With r2SCAN meta-GGA, we obtain for NaCe$_{2}$(PO$_{4}$)$_{3}$ (Cc, monoclinic) an avg. Bader vol. (Na) of 9.5 Å³, an avg. Bader vol. (Ce) of 14.9 Å³, an avg. Bader vol. (P) of 2.8 Å³ and an avg. Bader vol. (O) of 14.7 Å³. With r2SCAN meta-GGA, we obtain for Ca3InGa2 (P4/mmm) an avg. Bader vol. (Ca) of 15.1 Å³, an avg. Bader vol. (In) of 39.4 Å³ and an avg. Bader vol. (Ga) of 34.4 Å³.